Computed values

compound, symmetry, case, functional, result, experiment
TiSrLi2O4, "I-42m, no. 121", -, r²SCAN, E_f -2.92 eV per atom, -
CoK3As2, "Ibam, no. 72", no spin, r²SCAN, computed bandgap 0.00 eV, -
Rb2CrCl4, P21/c, -, r²SCAN+rVV10, crystallographic density Dx 2.92 g/cm³; formation energy ΔEcp relative to the most competing phases 49 meV/atom; cohesive energy per atom 3.46 eV per atom, Rb2CrCl4 (phase not stated): density 2.91 g/cm³
Ta3Hf4In3O20, "P-1, no. 2", -, r²SCANh, V/N 11.4 Å3/atom, -
CuLi4B4, "P-3m1, no. 164", -, PBE, shear modulus μ 30 GPa; elastic modulus (E) 73 GPa, -
CoCr3Sb4, "P6_3/mmc, no. 194", -, PBE, E_f 0.05 eV per atom, -
NaAsS2, C2/c, -, PBE, crystallographic density Dx 2.87 g/cm³; cohesive energy per atom 3.15 eV per atom, "NaAsS2 (monoclinic, P21/c): density 2.86 g/cm³ (directly measured density)"
CrNbN, P4/nmm, -, PBE, E_f -0.76 eV per atom, -
Os2CeB2C (110) surface, "I4/mmm, no. 139", -, r²SCAN, surface energy γ 1.82 J/m², -
BiLa4O4Br, "Cmmm, no. 65", -, r²SCAN, crystallographic density Dx 6.70 g/cm³; formation energy ΔEcp relative to the most competing phases -51 meV/atom; cohesive energy per atom 6.23 eV per atom, -
OsZrSi, "Pnma, no. 62", -, r²SCAN, magnetic moment 0.00 μB/atom, -
TlAgHgTeSe, Pnma, no spin, r²SCAN+rVV10, crystallographic density Dx 8.75 g/cm³; cohesive energy per atom 2.54 eV per atom, -
PdZrHf, "P4/nmm, no. 129", -, r²SCAN, bulk modulus 137 GPa, -
PdAgBr5, "P-1, no. 2", -, r²SCAN+rVV10, V/N 26.6 Å3/atom, -
CoZrI5Br, C2/m, -, r²SCAN+U, crystallographic density Dx 4.22 g/cm³; formation energy ΔEcp relative to the most competing phases 35 meV/atom, -
Rb2C3O7, "P2_1, no. 4", -, r²SCAN, magnetic moment 0.00 μB/atom, -
CoMoP, "P-62m, no. 189", -, r²SCAN, E_f -0.55 eV per atom, -
RuGaO4, "P2/c, no. 13", -, r²SCAN, E_f -1.45 eV per atom, -
FeZnO2, "P-4m2, no. 115", -, r²SCAN+U, V/N 12.1 Å3/atom, -
PbAg2SiSe4, "I222, no. 23", -, HSE06, computed min. direct gap 1.12 eV, -
rhombohedral AlBiO3, -, -, HSE06, computed min. direct gap 4.08 eV, -
Sc2EuCaO5, "Cmcm, no. 63", -, r²SCAN, E_f -3.52 eV per atom, -
MoCl4, Immm, -, r²SCAN+rVV10, crystallographic density Dx 3.40 g/cm³; formation energy ΔEcp relative to the most competing phases 12 meV/atom; cohesive energy per atom 3.41 eV per atom; electronic DOS g(EF) 0.41 per eV per atom, "MoCl4 (phase not stated): density 3.192 g/cm³, cohesive energy 3.37 eV per atom (heats of formation)"
Be2LaH7, "P4_12_12, no. 92", -, r²SCANh, E_f -0.24 eV per atom, -